Simulation summary

formula  space group  case  functional  remark  result
CdCuAs  I41md  -  PBEsol  -  E_form 0.13 eV per atom
Cu₂MgGeSe₄  #82  -  HSE06  -  mass per unit volume 4.899 g/cm3; mean NN distance 2.423 Å; lattice parameter a 5.675 Å; cell length c 11.36 Å; average distance from the Mg site to its 4 nearest neighbors 2.557 Å
LiGa2PSe2  I-4m2  -  PBEsol  -  lowest optical-branch frequency at the BZ center (negative for an imaginary mode) 65.08 cm⁻¹; onset of the high-absorption region (α ≥ 10/μm) 2.598 eV; optical reflectivity at a wavelength of 589 nm 27.89 %; real part of the complex refractive index at 589 nm 3.230; k at 589 nm 0.155; real part of the complex refractive index at 193 nm 1.925
GaAlN2  P3m1  P3m1 order with 12% unlike pairs  PET-OMAD-S (machine-learned potential)  -  energy per atom referenced to the P3m1-ordered phase with 25% unlike pairs -0.113 meV atom⁻¹
Fe₇TlN₂  #123  -  PET-OMat-S (machine-learned potential)  -  stiffness matrix element C44 36.05 GPa; Poisson's ratio from the Hill-averaged bulk and shear moduli 0.343; polycrystalline P-wave velocity 4.839 km s⁻¹; polycrystalline shear wave velocity 2.365 km s⁻¹; Debye temperature ΘD from the average sound velocity 350.6 K
WNi7  P-6m2  -  PBEsol  -  D(E) averaged from about 0.2 eV below to about 0.2 eV above EF 0.983 states/eV per atom
IrNi₃Ag₆Al₂  #156  -  HSE06  doubtful: it includes the strain energy of another functional's geometry  E_form 0.17 eV per atom
Sc₂S₂Te  #139  -  r2SCAN  -  volume 23.7 Å^3/atom
C8H6Te2  P21/c  -  rVV10  -  lowest optical-branch frequency at the BZ center (negative for an imaginary mode) 29.44 cm⁻¹
Pt₂GeSi₂  #194  -  HSE03+SOC  -  volume 16.3 Å^3/atom
Al4BAs5  I-4m2  -  HSE06  -  calculated lowest direct bandgap 1.654 eV; hole effective mass mh* harmonically averaged over directions 0.269 mₑ
Zn₄O₃S  #121  -  HSE06  -  calculated band-gap energy 2.31 eV
NaBrF₆  #166  -  HSE06  doubtful  me* 2.62 mₑ
Rb₂TeO₂F₄  #87  -  HLE16  -  calculated lowest direct bandgap 3.663 eV
SrTa₄O₁₁  #182  +2% uniaxial strain along [1-100]  r2SCAN  -  mean strain normal to the load axis -0.798 %
stannite copper cadmium tin sulphide  -  -1% uniaxial strain along [110]  HSE06  -  volume 21.4 Å^3/atom